Simulation summary

compound, symmetry, system, theory, result
HfZrWC2, #160, -, DFT-PBEsol, lowest zone-center optical phonon frequency (negative if imaginary) 92.13 1/cm
Ti2CGe MAX phase, P63/mmc, +0.5% biaxial strain in the (10-10) plane, hybrid DFT (HSE06), average volume per atom 13.2 Å³/atom